Crystal & Space group & Case & observed & Theory & Remark & Calculated band gap [eV] \\
\hline
Zr₂VN₃(10-10) slab & P-3m1 & 5.4 Å thin film & - & LDA & doubtful: the gap is so narrow that the bands may be crossed or inverted & 0.08 \\
La2YScO6 & Cm & (010) surface, 3.7 Å film & - & HSE06 & - & 4.25 \\
Ga-I & - & - & band gap 0 eV (a metal, no gap) & optB86b-vdW & - & 0.00 \\
ordered InP₀.₈Sb₀.₂(100) slab & I-4m2 & 6.4 Å thin film & - & PBEsol & - & 0.00 \\